## HfO2 (space group Pca21), Mg on Hf's site next to Si on Hf's site, charge -3, spin 1/2, about C1 symmetry, nucleus: O with 1 Si at 1.67 Å, 1 Mg at 2.11 Å and 1 Hf at 2.14 Å, 1.67 Å from the atom with the most spin
DFT-HSE06 results
remark: the electron may be partly the host's own
¹⁷O A_iso: -43.0 MHz
anisotropic part b of the ¹⁷O hyperfine interaction (A∥ = a_iso + 2b): -10.1 MHz
net spin within the atom's Voronoi cell: 0.057 electrons
net s-electron spin within the atom's projector augmented-wave sphere: 0.005 electrons
Np↑ − Np↓ in the atom's PAW sphere: 0.043 electrons